{"formula": "InSb (F-43m) with Y on 3.12% of the In sites (4.5×10²⁰ cm⁻³)", "case": "periodic array of neutral dopants, at the undoped r2SCAN+rVV10 lattice, no spin-orbit coupling", "xc": "TASK on r²SCAN geometries", "remark": "not checked against measurements", "number of free carriers per dopant in the host's bands": 0.00}
{"formula": "O(2×1)/Mo(110) with threefold-hollow adsorption at θ_O = 0.5", "case": "C atom (bonded to 3 H and N; C-N 1.45 Å) of intact adsorbed HfCp(NMe2)3, coverage 0.89 per nm²", "xc": "PBEsol ΔSCF on r²SCAN+rVV10 geometries", "remark": "not checked against measurements; at best metastable, as a reacted form is lower; the hole is probably overscreened in this small cell", "core-level C 1s binding-energy shift (relative to C bonded to 3 H and N in gaseous HfCp(NMe2)3, after adding the adsorbate-free surface's work function) [eV]": -0.48}
{"formula": "Y_Ni in a-Ni₅₀Zr₅₀", "case": "mean over sites", "xc": "RPBE on r²SCAN geometries", "remark": "the same calculation in r2SCAN missed its lab check; a learned potential made the glass; only 1 site gave a value; sites were chosen for an easy hop of the host's atom", "activation energy of the vacancy hop relative to Ni's own (barrier difference less binding) [eV]": -0.55}
{"formula": "H₃O⁺-mediated Si–O bond hydrolysis in Si(OH)F₂–OSiH₃ (SiO₂ cluster model) in aqueous solution", "case": "4 further explicit waters, etchant at 1 mol/L, associative path", "xc": "ωB97M-V/SMD//B3LYP-D4", "remark": "this method missed its lab check; probably too high, as the hydronium must stay beside the bond", "electronic energy of the third intermediate relative to the separated reactants (adduct) [kJ/mol]": -16.2, "electronic energy of the fourth transition state relative to the separated reactants (Si-O breaks) [kJ/mol]": -5.7, "electronic energy of the product complex relative to the separated reactants [kJ/mol]": -23.2}
{"formula": "CaF2", "sg": "Fm-3m", "case": "Y on Ca's site, net spin 1 μB at charge 0 and 0 μB at charge -1, in a metastable form at charge 0", "xc": "HISS", "remark": "one charge is never the lowest (negative U); this method missed its lab check", "transition level above valence band (0/-1) [eV]": 9.42, "transition level below conduction band (0/-1) [eV]": 1.18}
{"formula": "first saddle point on the aqueous acid-hydrolysis path with H₃O⁺ for Si-N bond cleavage in the SiCN model cluster Si(OH)₃-N(CH₃)SiH₃", "case": "3 further explicit waters, etchant at 1 mol/L, associative path; at this point: Si-O forms", "xc": "ωB97M-V/SMD//B3LYP-D4", "Si-N Wiberg bond order (bond to the leaving group)": 0.50, "intrinsic atomic orbital charge on the central Si [e]": 1.86, "intrinsic atomic orbital charge on the leaving N [e]": -0.79, "Si-O Wiberg bond order (forming bond)": 0.21}
{"formula": "2H-MoSe₂", "case": "Cr interstitial (Crᵢ)", "xc": "HSE06", "remark": "a lower state may be missing; a less sure level; may be too deep; less sure for a partly filled d or f shell; this method missed its lab check", "transition level above valence band (+1/0) [eV]": 1.16, "transition level below conduction band (+1/0) [eV]": 0.25}
{"formula": "SiH2Cl adsorbed on Si-terminated MnP-type RhSi(011) (axes b < a < c) precovered with 4.4 CH2CHCH2 per nm²", "case": "1.58 nm² cell", "xc": "RPBE//rev-vdW-DF2", "remark": "the same calculation in rev-vdW-DF2 missed its lab check on clean surfaces; the layer rearranges into a higher form than its reference, and a lower one may exist; an adsorbed state may be short-lived", "change in adsorption energy from the clean surface (positive if weaker) [eV]": 1.01}
{"formula": "Ce-doped tetragonal ZrO₂ (P42/nmc) with 12.5% of the cation sites substituted", "case": "clamped to the polar phase's (001) plane at 0% biaxial strain, in its own lowest orientation, one quasi-random Zr28Ce4O64 cell", "xc": "r²SCAN", "remark": "the same calculation in r2SCAN+rVV10 missed its lab check", "energy relative to the polar Pca21 film [meV per formula unit]": 17.6}
{"formula": "CuCl(110)", "case": "ligand transfer Cl* + HBr → Br* + HCl, which hands Br to a top Cu atom (originally bonded to 3 Cl), 1.60 nm² cell", "xc": "r²SCAN+rVV10", "remark": "the whole slab distorted, so it may not be the real surface", "length of the new Br-Cu bond in the product [Å]": 2.36}
{"formula": "GaAlAs2 (P-4m2) with Mg on 3.12% of the Ga sites (3.4×10²⁰ cm⁻³)", "case": "ordered alloy, periodic array of neutral dopants, at the undoped r2SCAN lattice, no spin-orbit coupling", "xc": "r²SCAN", "remark": "the same calculation in HSE06 missed its lab check", "optical effective mass along c (undoped host with as many holes in rigid bands) [m_e]": 0.465, "optical effective mass perpendicular to c (undoped host with as many holes in rigid bands) [m_e]": 0.469}
{"formula": "Ga₂O₃ (amorphous)", "case": "Ga atom (bonded to 5 O; 2.65 Å from the defect) at interstitial H (charge +1; as a hydroxyl; nearest metals Ga at 2.4 Å, Ga at 2.7 Å, Ga at 3.1 Å, Ga at 3.3 Å and Ga at 3.3 Å)", "xc": "r²SCAN", "remark": "such values missed their lab check; a learned potential made the glass", "quadrupole coupling C_Q of ⁷¹Ga [MHz]": -20.2, "field-gradient asymmetry η": 0.24}
{"formula": "reaction Ru(C2H5)Cp(CO)* → Ru(C2H5)(CO)* + (Cp)* on Ru(10-15)", "xc": "harmonic transition-state theory on r²SCAN+rVV10//rev-vdW-DF2", "remark": "the same calculation in rev-vdW-DF2 missed its lab check on barriers; an adsorbate's ring lies on the surface, and has nearly left its metal; the barrier may be too low, as DFT didn't follow the whole path; the barrier may be far too high, as the path may not begin at the reactant's lowest pose", "log10 of the forward rate constant in s⁻¹ (200 °C)": 7.2, "log10 of the forward rate constant in s⁻¹ (300 °C)": 8.2, "log10 of the forward rate constant in s⁻¹ (400 °C)": 8.9}
{"formula": "SiGe (F-43m) with O on 3.12% of the Si sites (7.3×10²⁰ cm⁻³)", "case": "ordered alloy, periodic array of neutral dopants, at the undoped r2SCAN lattice, site symmetry 3m, no spin-orbit coupling", "xc": "LAK on r²SCAN geometries", "remark": "not checked against measurements; another form is close in energy, and other methods may prefer it", "shift of the valence band edge on doping (aligned at the host's cores) [eV]": -0.103, "spectral weight kept by the valence band edge [%]": 83, "share of the valence band edge on O [%]": 1.7, "shift of the conduction band edge on doping (aligned at the host's cores) [eV]": 0.092, "spectral weight kept by the conduction band edge [%]": 81, "share of the conduction band edge on O [%]": 1.1}
{"formula": "the reaction Mo(PF3)6(g) + 2 SiCl4(g) + 4 H2(g) → MoSi2(s) + 6 PF3(g) + 8 HCl(g)", "xc": "RPBE//rev-vdW-DF2", "remark": "this method missed its lab check, putting depositions too far uphill", "reaction free energy with each gas at 1 bar (200 °C) [eV]": -0.04, "reaction free energy with each gas at 1 bar (300 °C) [eV]": -1.20, "reaction free energy with each gas at 1 bar (400 °C) [eV]": -2.35}
{"formula": "the Si-rich antiphase boundary on (0 0 1) with displacement vector 1/3[0 0 1] in C11b WSi2", "xc": "PBEsol with spin–orbit coupling + Landauer transport", "remark": "the same calculation in r2SCAN missed its lab check on pure metals' clean boundaries; sensitive to the cell, as the crystal has few channels; may not be converged", "specific resistance [fΩ m²]": 2.46, "mean electron reflection probability [%]": 26.5, "Landauer conductance per area [×10¹⁵ S/m²]": 0.1080}
{"formula": "O(2×1)/W(110) with threefold-hollow adsorption at θ_O = 0.5", "case": "surface W atom (bonded to 2 O and 10 W, and to Cl of the adsorbate; 1.1 Å below the adsorbate-free surface's top heavy atom) beside reacted SiMe3Cl (split into C3H9Si (on O) and Cl (on W)), coverage 0.88 per nm²", "xc": "r²SCAN+rVV10", "remark": "other products may be lower", "shortest bond length W-O [Å]": 2.05, "longest bond length W-O [Å]": 2.10, "shortest bond length W-W [Å]": 2.71, "longest bond length W-W [Å]": 3.20, "bond length W-Cl (to the adsorbate) [Å]": 2.61}
{"formula": "parallel bilayer of GaSe-type AlSe on SnS2 sliding from AbC AbbA to AbC BccB stacking", "case": "sites lettered from the bottom, anions in capitals, strained to a common lattice", "xc": "rev-vdW-DF2", "remark": "not checked against measurements; sensitive to the choice of valence shells", "interlayer binding energy (in AbC AbbA stacking) [meV/Å²]": 16.91, "sliding barrier (out of AbC AbbA stacking) [meV per unit cell]": 17.77, "sliding barrier per area (out of AbC AbbA stacking) [meV/Å²]": 1.486, "sliding barrier (out of AbC BccB stacking) [meV per unit cell]": 14.66, "peak interlayer shear stress (out of AbC AbbA stacking) [MPa]": 346}
{"formula": "interstitial O near the interface of SiO2 on 4H-SiC(11-20)", "case": "1.1 Å into the 4H-SiC from interface 2, bonded to 2 Si at charge 0, bonded to 2 Si at charge -2, Fermi level at the VBM of 4H-SiC, against O2 molecules", "xc": "r²SCAN", "remark": "one site in one model; its rebonding leaves an atom further out short of a bond; not converged with the cell's size; its depth differs with its charge; not checked against measurements", "formation energy (charge -2) [eV]": 3.42}
{"formula": "single interstitial Ir atom in a-Ta₃N₅", "case": "charge +2, Fermi level at mid-gap, mean over cells' lowest sites", "xc": "DD-PBE0 on r²SCAN geometries", "remark": "not checked against measurements; a learned potential made the glass; charge or spin leaves the guest in some cells", "solution energy (against a free Ir atom) [eV]": -6.78}
{"formula": "amorphous In-Ga-O with In:Ga = 3:1", "case": "In atom (bonded to 5 O; to 6 O without the defect; 2.63 Å from the defect) at an O vacancy (charge +2; the missing O was bonded to 3 In; nearest metals In at 2.4 Å, In at 2.6 Å, In at 2.8 Å, In at 2.8 Å and Ga at 2.9 Å)", "xc": "r²SCAN", "remark": "such values missed their lab check, which had only other elements; a learned potential made the glass", "quadrupole coupling C_Q of ¹¹⁵In [MHz]": 241, "field-gradient asymmetry η": 0.68}
{"formula": "amorphous In-Zn-O with In:Zn = 2:1", "case": "O atom (bonded to 2 In and 2 Zn; 3.44 Å from the defect) at an O vacancy holding two H (charge +2; as one H on metal and a hydroxyl; the missing O was bonded to 4 In; nearest metals In at 1.9 Å, In at 2.0 Å, In at 2.4 Å, In at 2.6 Å and In at 3.3 Å)", "xc": "LAK on r²SCAN geometries", "remark": "such values missed their lab check; a learned potential made the glass; includes a lasting rearrangement of the glass", "quadrupole coupling C_Q of ¹⁷O [MHz]": 1.62}
{"formula": "cubic BN", "case": "B-site Fe (FeB), charge -1, 4 unpaired electrons", "xc": "r²SCAN", "distance from Fe to N (the 4 nearest N) [Å]": 1.83, "stretching force constant between Fe and N (the 4 nearest N) [eV/Å²]": 19.8}
{"formula": "intermetallic RuTi", "sg": "Pm-3m, cubic", "case": "Ti-site Fe (FeTi)", "xc": "r²SCAN", "remark": "not checked against measurements", "solution energy (against bulk Fe and bulk Ti) [eV]": 1.74}
{"formula": "bare AlN(10-10) surface", "case": "ordered monolayer of the thiol C11H24S (R-SH → RS* + H*, R = undecyl, H* on a surface anion)", "xc": "BEEF-vdW on rev-vdW-DF2 geometries", "remark": "this kind of calculation missed its lab check", "packing density with the lowest energy per molecule (out of 2.59, 3.24 and 4.32) [molecules/nm²]": 3.24}
{"formula": "Cl-modified Al(110) (4.4 Cl nm⁻² added to the bare surface)", "case": "recoil ejection of Cl from the surface, kick along the outward normal to the Cl atom, which has 1 Cl-Al bond to the surface and is outermost, 0.90 nm² cell at 0 K, one trajectory after a recoil of 4.973 eV", "xc": "r²SCAN molecular dynamics", "rise of the Cl (at 10.17 fs) [Å]": 0.51, "rise of the Cl (at 22.26 fs) [Å]": 1.04, "rise of the Cl (at 36.47 fs) [Å]": 1.58, "rise of the Cl (at 50.37 fs) [Å]": 2.02, "rise of the Cl (at 70.02 fs) [Å]": 2.55, "rise of the Cl (at 92.87 fs) [Å]": 3.08}
{"formula": "polar orthorhombic (Pca21) Hf0.5Zr0.5O2", "case": "(011) film at -2% biaxial strain, one quasi-random Hf16Zr16O64 cell, uniform polarization reversal with oxygen crossing the cation planes, through Pbcm", "xc": "HSE06 on r²SCAN+rVV10 geometries", "remark": "not checked against measurements", "switching barrier [meV per formula unit]": 166.6}
{"formula": "zircon-type HfSiO₄", "case": "Fe interstitial (Feᵢ)", "xc": "r²SCAN with HSE06 band edges", "remark": "a lower state may be missing; less sure for a partly filled d or f shell; an unsure finite-size correction; the host's gap may be too narrow", "transition level above valence band (+3/+2) [eV]": 1.72, "transition level below conduction band (+3/+2) [eV]": 5.52}
{"formula": "amorphous 3:1:1 indium-gallium-zinc oxide", "case": "O atom (bonded to 1 Ga and 2 Zn at 1.81 to 1.91 Å), defect-free, quenched sample 6", "xc": "LAK on r²SCAN geometries", "remark": "such values missed their lab check; a learned potential made the glass", "quadrupole coupling C_Q of ¹⁷O [MHz]": 4.83}
{"formula": "zinc-blende CdS", "sg": "F-43m, cubic", "case": "Pt interstitial (Ptᵢ)", "xc": "r²SCAN with HSE06 band edges", "remark": "a lower state may be missing", "zero phonon line (electron capture at charge +1) [eV]": 1.21, "relaxation energy (electron capture at charge +1) [eV]": 0.35, "mean phonon energy (electron capture at charge +1) [meV]": 31, "lower bound on the Huang Rhys factor (electron capture at charge +1)": 11.4, "classical barrier to nonradiative capture (electron capture at charge +1) [eV]": 0.53, "emission width at 300 K (electron capture at charge +1) [eV]": 0.33}
{"formula": "the aqueous oxidation of the Si-H bond of SiH(SiH3)2-H (a cluster model of silicon) by HO2⁻", "case": "6 further explicit waters, etchant at 1 mol/L, multistep oxidation", "xc": "LC-ωPBE-D3(BJ)/SMD//B3LYP-D4", "remark": "this method missed its lab check; the change with temperature is unreliable", "log10 of the Eyring rate per bond in s⁻¹ (80 °C, 1 mol/L of etchant)": -5.1}
{"formula": "HBr on (2×2)-reconstructed GaAs(100) with one H per surface As dimer", "case": "coverage 0.78 per nm², intact", "xc": "HSE06-D3//r²SCAN+rVV10", "remark": "not checked against measurements", "adsorption energy (negative if bound) [eV]": -0.46}